Computed values

formula & symmetry & functional & remark & highest zone-center phonon frequency [cm⁻¹] \\
\hline
H2HfWO6 & R-3 & PET-MAD-S 1.6 (machine-learned potential) & without LO-TO splitting & 1334 \\
ordered YSc$_{1.5}$In$_{0.5}$N$_{3}$ & C2/m, #12 & PET-OMAD-S+D3(BJ) (machine-learned potential) & without LO-TO splitting & 616 \\